Computed values

LiVO$_{2}$ (C2/m) was studied in r2SCAN+U, where its rms displacement along one axis at 0 K (Li) equals 0.089 Å, its rms displacement along one axis at 0 K (V) equals 0.038 Å and its rms displacement along one axis at 0 K (O) equals 0.053 Å.
As2Te2S (P-1) was studied in r2SCAN+rVV10 and r2SCAN, where its electron Frohlich coupling equals 0.234, its electron polaron binding equals 4.6 meV, its electron polaron mass equals 0.29 m_e, its hole Frohlich coupling equals 0.369, its hole polaron binding equals 7.4 meV and its hole polaron mass equals 0.88 m_e.
Rb$_{2}$PbCl$_{6}$ (Fm-3m) was studied in r2SCAN+rVV10, where its isochoric specific heat at 298 K equals 0.364 J/(g K).
Hole carriers in MgAl$_{2}$Si$_{2}$ (P-3m1) was studied in HSE06 with spin–orbit coupling, where its highest power factor over relaxation time (300 K) equals 3.2 ×10¹⁰ W/(m K² s), its highest power factor over relaxation time (600 K) equals 10 ×10¹⁰ W/(m K² s) and its highest power factor over relaxation time (900 K) equals 15 ×10¹⁰ W/(m K² s).